Computed values

Pd2AuZn [Fm-3m]
functional: r2SCAN
E_form: -0.35 eV atom⁻¹

C16H14N2S3 [P-1, #2]
functional: r²SCAN+rVV10
E_form: 0.04 eV atom⁻¹

NaYb2OsO6 [Pmn21, #31]
functional: r2SCAN
E_form: -2.44 eV atom⁻¹

MgCu2P4 [Fddd, #70]
functional: r2SCAN
E_form: -0.25 eV atom⁻¹

Zr3Rh2Au3 [P-62m]
functional: r2SCAN
E_form: -0.74 eV atom⁻¹

Tl2Ra3O5Cl2 [I4/mmm]
functional: r2SCAN
E_form: -2.01 eV atom⁻¹

Ti3Ru2Rh [P4/mmm, #123]
functional: r2SCAN
E_form: -0.82 eV atom⁻¹

Sr2CaSn8 [C2/m, #12]
functional: r2SCAN
E_form: -0.36 eV atom⁻¹

RbTlGeI4 [I4mm, #107]
functional: r²SCAN+rVV10
E_form: -0.78 eV atom⁻¹

AgTeO4 [Pca21, #29]
functional: r2SCAN
E_form: -0.71 eV atom⁻¹

KTl2In3Br6 [C2/m]
functional: r²SCAN+rVV10
E_form: -0.97 eV atom⁻¹

Rb2Tl2PoO6 [C2/m, #12]
functional: r2SCAN
E_form: -1.11 eV atom⁻¹

CuAuCl4 [C2/c, #15]
functional: r²SCAN+rVV10
E_form: -0.58 eV atom⁻¹

Fe4O3F5 [Pc]
functional: r²SCAN+U
E_form: -2.16 eV atom⁻¹

filled skutterudite CaFe4Sb12
functional: r2SCAN
E_form: -0.08 eV atom⁻¹

CaRhGe3 [I4mm, #107]
functional: r2SCAN
E_form: -0.56 eV atom⁻¹

Tl2CeGeS4 [P2/m]
functional: r²SCAN+rVV10
E_form: -0.98 eV atom⁻¹

HfRh5Zn2 [I4/mmm, #139]
functional: r2SCAN
E_form: -0.59 eV atom⁻¹

KCoH3 [P63/mmc, #194]
functional: r2SCAN
E_form: -0.23 eV atom⁻¹

Ca2LaRuC4 [C2/m, #12]
functional: r2SCAN
E_form: -0.22 eV atom⁻¹

LaIrBN [P4/nmm, #129]
functional: r2SCAN
E_form: -1.24 eV atom⁻¹

Lu(NO3)(OH)2 [P21, #4]
functional: r²SCAN+rVV10
E_form: -1.66 eV atom⁻¹

Sc3Ru3Ge2B [P-62m, #189]
functional: r2SCAN
E_form: -0.83 eV atom⁻¹

ScNiIn [Pmma]
functional: r2SCAN
E_form: -0.53 eV atom⁻¹

Ti2SbS [R3m, #160]
functional: r2SCAN
E_form: -1.00 eV atom⁻¹

Rb2BaCd2Se4 [C2/m, #12]
functional: r²SCAN+rVV10
E_form: -1.35 eV atom⁻¹

Rb3Ce2HgS6 [C2/m, #12]
functional: r²SCAN+rVV10
E_form: -1.62 eV atom⁻¹

PdPt3As [Cmcm, #63]
functional: r2SCAN
E_form: -0.18 eV atom⁻¹

Ac4CuO7 [C2/m, #12]
functional: r²SCAN+U
E_form: -3.23 eV atom⁻¹

Mn7B3 [P63mc, #186]
functional: r2SCAN
E_form: -0.18 eV atom⁻¹

CuAu2Zn [P4/mmm, #123]
functional: r2SCAN
E_form: -0.15 eV atom⁻¹

Au2SbSe [R-3m, #166]
functional: r2SCAN
E_form: -0.03 eV atom⁻¹